| crystal | symmetry | system | theory | IP [eV] |
|---|---|---|---|---|
| monoclinic bismuth niobium oxide (BiNbO4) | #13 | (010)-oriented surface, 17.2 Å film | HSE06@PBE | 7.69 |
| trigonal ordered Cd0.25Hg0.25Zn0.5S | #156 | (11-20)-oriented surface, 10.0 Å film | vdW-DF-cx | 5.72 |
| Cs2MgCdBr6 | P-3m1 | (10-10) surface, 13.1 Å film | DFT (r2SCAN) | 6.11 |
| trigonal ordered Ge0.5SiSn0.5C | #156 | (11-20)-oriented surface, 7.0 Å film | DFT (PBEsol) | 4.43 |
| c-Na3SbS4 | - | (001)-oriented surface, 10.7 Å film | DFT (LDA) | 6.14 |
| rhombohedral Sb2Te3 | #166 | 2D sheet, 2 layers | PBE+D3(BJ) | 4.64 |
| monoclinic ordered MgSe0.4Te0.6 | #12 | (100)-oriented surface, 4.6 Å film | rSCAN | 5.63 |
| β-Ga2O3 | C2/m | (110) surface, 9.0 Å film | PBE+D3(BJ) | 6.77 |